r2SCAN+rVV10 run on amorphous Al2O3 with 7.2 OH/nm², reaction O-H* + MoCl5 → O-MoCl4* + HCl at a full inhibitor layer of 1,3-diisopropylimidazol-2-ylidene (bound by IiPr → IiPr*; 0.9 per nm²), 1.11 nm² periodic slab model (remark: one patch of a glass that a learned potential made; the slab has a lower form) finished: H–Cl distance between the reacting atoms in the transition state = 1.52 Å, Mo–O distance between the reacting atoms in the transition state = 1.78 Å, O–H distance between the reacting atoms in the transition state = 1.24 Å, Mo–Cl distance between the reacting atoms in the transition state = 2.84 Å
r2SCAN+rVV10 run on amorphous SiO2 with 4.1 OH per nm², reaction O-H* + HfCl4 → O-HfCl3* + HCl at a full inhibitor layer of 2,2,6,6-tetramethyl-3,5-heptanedione (enol) (bound by Hthd + OH* → C11H19O2* + H2O; 1.4 per nm²), 1.45 nm² cell (remark: an unconfirmed saddle; one patch of a glass that a learned potential made; the reference layer relaxed to a lower form; the slab has a lower form) finished: H–Cl distance between the reacting atoms in the transition state = 2.49 Å, Hf–O distance between the reacting atoms in the transition state = 2.07 Å, reacting oxygen–hydrogen distance at the transition state, shortest of 3 = 1.00 Å, r_TS(O–H), longest of 3 reacting contacts = 3.41 Å, Hf–Cl distance between the reacting atoms in the transition state = 2.55 Å
r2SCAN+rVV10 run on amorphous Si3N4 with 4.3 NH2 and 4.3 NH per nm², reaction N-H* + MoO2Cl2 → N-MoO2Cl* + HCl at a full inhibitor layer of HCOOH (bound by HCOOH + NH2* → CHO2* + NH3; 4.3 per nm²), 1.16 nm² cell (remark: an unconfirmed saddle; one patch of a glass that a learned potential made; the slab has a lower form) finished: H–Cl distance between the reacting atoms in the transition state = 1.46 Å, Mo–N distance between the reacting atoms in the transition state = 2.03 Å, N–H distance between the reacting atoms in the transition state = 1.43 Å, Mo–Cl distance between the reacting atoms in the transition state = 3.07 Å
r2SCAN+rVV10 run on amorphous Ta2O5 with 4.7 OH per nm², reaction O-H* + MoO2Cl2 → O-MoO2Cl* + HCl at a full inhibitor layer of bis(dimethylamino)dimethylsilane (bound by SiMe2(NMe2)2 + H* → SiC4H12N* + C2H7N; 3.1 per nm²), less one molecule per cell,, 1.27 nm² cell (remark: one patch of a glass that a learned potential made; the slab has a lower form) finished: H–Cl distance between the reacting atoms in the transition state = 1.51 Å, Mo–O distance between the reacting atoms in the transition state = 1.97 Å, O–H distance between the reacting atoms in the transition state = 1.25 Å, Mo–Cl distance between the reacting atoms in the transition state = 2.78 Å